Computed values

LAK on r²SCAN geometries run on a-InGaZnO4 (cooling rate 3 K/ps), Ga atom (bonded to 4 O; 1.85 Å from the defect) at an O vacancy (charge +2; the missing O was bonded to 2 Ga and 1 Zn; nearest metals Ga at 1.9 Å, Zn at 1.9 Å, Ga at 2.0 Å, Zn at 3.2 Å and Zn at 3.3 Å) (remark: such values missed their lab check; a learned potential made the glass; the sign means little, as η is near 1) finished: quadrupole coupling C_Q of ⁷¹Ga = 14.9 MHz